3C-SiC [F-43m], Mg on C's site | DFT (r2SCAN) (remark: this charge state isn't settled) | shortest Mg–C separation, defect charge 0 2.11 Å | magnesium displacement from the lattice site in the 0 charge state 1.33 Å